Calculated properties

Crystal, Symmetry, Theory, Formation energy [eV per atom]
RuIn3, P42/mnm, r2SCAN+rVV10, -0.23